Formula  Symmetry  Theory  Formation energy from the elements [eV atom⁻¹]
Cu2BaO4  P2/m  r²SCAN  -1.4